Simulation summary

Within r²SCAN, K2ZrW3O12 in R-3m is found to have a calculated band gap of 3.06 eV.
Within HSE06, Am2TiVO6 in C2/m is found to have a calculated band gap of 0.08 eV.
Within HSE06, C17H18FeO in P1 is found to have a calculated band gap of 3.37 eV.
Rb2PdCl4 in P4/mmm was studied in r2SCAN+rVV10, where its calculated band gap equals 1.85 eV.